Calculated properties

r2SCAN+rVV10 run on bare bixbyite Y2O3(111), ligand transfer O* + Hacnac → O-H* + acnac* (acnac = 4-iminopent-2-en-2-olate), which hands acnac to a top Y atom (originally bonded to 5 O), 1.94 nm² cell finished: Bader charge of the reacting Y atom at the transition state = 2.20 e, Bader charge of the reacting O atom at the transition state = -1.43 e, Bader charge of the reacting H atom at the transition state = 0.56 e, Bader charge of the reacting N atom at the transition state = -1.32 e